HSE gives SrTaF7 (space group P21/m, No. 11) a shortest distance between two atoms of 1.914 Å. r²SCAN+SOC gives the point defect Y_i^{0} in YIrZn (space group P31m, No. 157) (27-atom cell, from the pure elements) (remark: doubtful: a label or description may not fit the structure that was computed) a defect formation energy of 2.20 eV. HSE gives the (010) surface of Ni2AlP (space group P21/c) (5.4 Å film) (remark: doubtful) a density of states within about 0.2 eV of the Fermi level of 0.267 states/eV per atom. HSE predicts that As substituting for Te (site 1 of 3) in Cd2Hg2STe3 (space group Cm) (16.7% As) has a calculated gap between filled and empty levels of 0.000 eV.